Simulation summary

initially bare Mo(110), then modified (added H: 3.6 per nm²), recoil ejection of Mo from the surface, kick along the outward normal to the Mo atom, which has 10 Mo-Mo and 1 Mo-H bonds to the surface and lies 1.07 Å below the highest atom, 0.84 nm² cell at 0 K, one trajectory after a recoil of 8.206 eV | r2SCAN molecular dynamics | kinetic energy of the molybdenum atom's motion normal to the surface at 134.99 fs into the trajectory 1.06 eV | kinetic energy of the molybdenum atom's motion normal to the surface at 172.39 fs into the trajectory 0.72 eV | kinetic energy of the molybdenum atom's motion normal to the surface at 216.39 fs into the trajectory 0.55 eV